Simulation summary

DFT (PBEsol) predicts that AlRh4Ti5 (P4/mmm) (remark: doubtful: the cell is unstable against strain in DFT) has an elastic constant C11 of 184.3 GPa, an elastic constant C12 of 204.9 GPa, an elastic constant C13 of 160.3 GPa, an elastic constant C33 of 220.2 GPa and an elastic constant C44 of 59.74 GPa.
MACE-MPA-0 (machine-learned potential) predicts that Ta5Hg (P4/mmm) (remark: doubtful: the cell is unstable against strain in DFT) has an elastic constant C11 of 266.7 GPa, an elastic constant C12 of 141.1 GPa, an elastic constant C13 of 140.9 GPa, an elastic constant C33 of 284.9 GPa and an elastic constant C44 of 29.63 GPa.
PBEsol+D3(BJ) predicts that InSnAs (F-43m) (remark: doubtful: the cell is unstable against strain in DFT) has an elastic constant C11 of 46.97 GPa, an elastic constant C12 of 54.86 GPa and an elastic constant C44 of -24.00 GPa.
DFT-LDA gives MgCd2Zn (Fm-3m) (remark: doubtful: the cell is unstable against strain in DFT) an elastic constant C11 of 46.81 GPa, an elastic constant C12 of 73.05 GPa and an elastic constant C44 of 9.33 GPa.
PET-MAD-S 1.6 (machine-learned potential) predicts that Al5Pt4Rh (P4/m) has an elastic constant C11 of 213.5 GPa, an elastic constant C12 of 103.8 GPa, an elastic constant C13 of 178.6 GPa, an elastic constant C33 of 160.1 GPa and an elastic constant C44 of 91.33 GPa.
DFT (PBEsol) predicts that Ti2W2GeSi (P4mm) (remark: doubtful: the cell is unstable against strain in DFT) has an elastic constant C11 of 198.1 GPa, an elastic constant C12 of 274.4 GPa, an elastic constant C13 of 100.9 GPa, an elastic constant C33 of 377.5 GPa and an elastic constant C44 of 53.26 GPa.
MACE-MPA-0 (machine-learned potential) predicts that BeMg3OP2 (P4/mmm) has an elastic constant C11 of 107.7 GPa, an elastic constant C12 of 47.52 GPa, an elastic constant C13 of 42.86 GPa, an elastic constant C33 of 219.3 GPa and an elastic constant C44 of -14.27 GPa.
DFT (PBEsol) predicts that Mg2Pt3Zr (P4/mmm) has an elastic constant C11 of 158.3 GPa, an elastic constant C12 of 116.8 GPa, an elastic constant C13 of 125.2 GPa, an elastic constant C33 of 184.7 GPa, an elastic constant C44 of 92.88 GPa and a direction-averaged Drude plasma frequency of 5.321 eV.
PET-OMAD-S (machine-learned potential) predicts that Cu3MgPd2 (P4/mmm) (remark: doubtful: the cell is unstable against strain in DFT) has an elastic constant C11 of 114.0 GPa, an elastic constant C12 of 140.3 GPa, an elastic constant C13 of 112.2 GPa, an elastic constant C33 of 156.4 GPa and an elastic constant C44 of 82.76 GPa.
SevenNet-0 (machine-learned potential) predicts that Lu2Sn (P63/mmc) has an elastic constant C11 of 59.26 GPa, an elastic constant C12 of 83.62 GPa, an elastic constant C13 of 50.73 GPa, an elastic constant C33 of 81.21 GPa and an elastic constant C44 of 8.04 GPa.
SevenNet-l3i5 (machine-learned potential) predicts that AgAlCuPt (F-43m) (remark: doubtful: the cell is unstable against strain in DFT) has an elastic constant C11 of 121.1 GPa, an elastic constant C12 of 155.0 GPa and an elastic constant C44 of 24.46 GPa.
PET-OMAD-S (machine-learned potential) predicts that LiLuSSe (R-3m) has an elastic constant C11 of 68.25 GPa, an elastic constant C12 of 60.26 GPa, an elastic constant C13 of 32.87 GPa, an elastic constant C33 of 63.07 GPa and an elastic constant C44 of 26.75 GPa.
SevenNet-0 (machine-learned potential) predicts that CuLiO4Sc2 (R-3m) ((1,1) superlattice) has an elastic constant C11 of 196.0 GPa, an elastic constant C12 of 72.04 GPa, an elastic constant C13 of 70.81 GPa, an elastic constant C33 of 288.1 GPa and an elastic constant C44 of -6.61 GPa.
r2SCAN meta-GGA predicts that TaTi2Zn (P4/mmm) (remark: doubtful: the cell is unstable against strain in DFT) has an elastic constant C11 of 97.39 GPa, an elastic constant C12 of 194.7 GPa, an elastic constant C13 of 117.3 GPa, an elastic constant C33 of 130.3 GPa and an elastic constant C44 of 74.45 GPa.
PET-OMat-S (machine-learned potential) predicts that CeNiO3 (R-3c) (remark: not the ground state) has an elastic constant C11 of 33.52 GPa, an elastic constant C12 of 338.0 GPa, an elastic constant C13 of 81.29 GPa, an elastic constant C33 of 161.5 GPa and an elastic constant C44 of 40.03 GPa.
HISS predicts that BCo3Sc (Pm-3m) (remark: doubtful) has an elastic constant C11 of 447.2 GPa, an elastic constant C12 of -58.50 GPa and an elastic constant C44 of -241.3 GPa.
DFT (PBEsol) predicts that La2NiO2 (I4/mmm) (remark: doubtful: the cell is unstable against strain in DFT) has an elastic constant C11 of 179.7 GPa, an elastic constant C12 of 73.90 GPa, an elastic constant C13 of 133.3 GPa, an elastic constant C33 of -58.26 GPa and an elastic constant C44 of 32.48 GPa.
EAM (force field) gives D022 Ni3W an elastic constant C11 of 211.0 GPa, an elastic constant C12 of 292.8 GPa, an elastic constant C13 of 171.0 GPa, an elastic constant C33 of 216.5 GPa and an elastic constant C44 of 101.9 GPa.
PET-OMAD-S (machine-learned potential) predicts that AlCsI6Sr (P312) has an elastic constant C11 of 15.64 GPa, an elastic constant C12 of 11.55 GPa, an elastic constant C13 of 5.11 GPa, an elastic constant C33 of 17.49 GPa and an elastic constant C44 of 3.11 GPa.
PET-OMAD-S (machine-learned potential) predicts that CGe2Hf3Pt3 (I-4m2) has an elastic constant C11 of 214.9 GPa, an elastic constant C12 of 105.3 GPa, an elastic constant C13 of 152.1 GPa, an elastic constant C33 of 192.6 GPa and an elastic constant C44 of -20.55 GPa.
PET-OMat-S (machine-learned potential) gives NbBiO5 (P4/n) (remark: doubtful: the cell is unstable against strain in DFT) an elastic constant C11 of 63.45 GPa, an elastic constant C12 of 62.86 GPa, an elastic constant C13 of 34.94 GPa, an elastic constant C33 of 117.9 GPa and an elastic constant C44 of 15.55 GPa.
HSE06 hybrid DFT gives H6RbRuY (F-43m) (remark: doubtful: the cell is unstable against strain in DFT) an elastic constant C11 of 110.6 GPa, an elastic constant C12 of 32.97 GPa and an elastic constant C44 of -41.02 GPa.
r2SCAN meta-GGA predicts that strontium hexafluoroplumbate (SrPbF6) (R-3) has an elastic constant C11 of 10.47 GPa, an elastic constant C12 of -7.67 GPa, an elastic constant C13 of 5.63 GPa, an elastic constant C33 of 22.83 GPa and an elastic constant C44 of 16.70 GPa.
SevenNet-l3i5 (machine-learned potential) predicts that F2HfO3Sr2 (P4/nmm) (remark: doubtful: the cell is unstable against strain in DFT) has an elastic constant C11 of 145.9 GPa, an elastic constant C12 of 42.36 GPa, an elastic constant C13 of 64.07 GPa, an elastic constant C33 of 108.4 GPa and an elastic constant C44 of -171.0 GPa.
DFT (PBEsol) predicts that HfRu3Ta2 (P4/mmm) (remark: doubtful: the cell is unstable against strain in DFT) has an elastic constant C11 of 236.4 GPa, an elastic constant C12 of 292.9 GPa, an elastic constant C13 of 212.9 GPa, an elastic constant C33 of 327.4 GPa and an elastic constant C44 of 83.02 GPa.
DFT (PBEsol) predicts that Pb3S2Se2Zn (R3m) (remark: doubtful: the cell is unstable against strain in DFT) has an elastic constant C11 of -88.41 GPa, an elastic constant C12 of 210.4 GPa, an elastic constant C13 of 39.04 GPa, an elastic constant C33 of 75.52 GPa and an elastic constant C44 of -95.50 GPa.
HSE06 hybrid DFT gives Hg2Rh3Sb (P-3m1) (remark: doubtful: the cell is unstable against strain in DFT) an elastic constant C11 of 225.2 GPa, an elastic constant C12 of 163.4 GPa, an elastic constant C13 of 125.4 GPa, an elastic constant C33 of 245.3 GPa and an elastic constant C44 of -0.65 GPa.
EAM (force field) predicts that MgTa2Ti (P4/mmm) has an elastic constant C11 of 258.4 GPa, an elastic constant C12 of 16.68 GPa, an elastic constant C13 of 94.62 GPa, an elastic constant C33 of 178.5 GPa and an elastic constant C44 of 50.05 GPa.
SevenNet-l3i5 (machine-learned potential) predicts that Au3In2Zr2 (R-3m) (remark: doubtful: it relaxed to a cell whose proportions differ from the given one's by over 8%) has an elastic constant C11 of 129.1 GPa, an elastic constant C12 of 97.86 GPa, an elastic constant C13 of 83.96 GPa, an elastic constant C33 of 100.7 GPa and an elastic constant C44 of -1.92 GPa.
DFT (PBEsol) gives CuNb2Ru (Fm-3m) (remark: doubtful: the cell is unstable against strain in DFT) an elastic constant C11 of 146.1 GPa, an elastic constant C12 of 250.4 GPa and an elastic constant C44 of 27.27 GPa.
MACE-MPA-0 (machine-learned potential) gives Ba2RuS6Sr (R-3) (remark: not the ground state) an elastic constant C11 of 76.24 GPa, an elastic constant C12 of 50.72 GPa, an elastic constant C13 of 28.33 GPa, an elastic constant C33 of 52.11 GPa and an elastic constant C44 of 8.11 GPa.
PET-OMat-S (machine-learned potential) predicts that OsAlCl6 (R-3m) (remark: not the ground state) has an elastic constant C11 of 1.39 GPa, an elastic constant C12 of 0.56 GPa, an elastic constant C13 of 0.75 GPa, an elastic constant C33 of 42.35 GPa, an elastic constant C44 of 0.01 GPa and a largest normal-mode wavenumber at the simulation cell's Brillouin-zone center of 376.4 1/cm.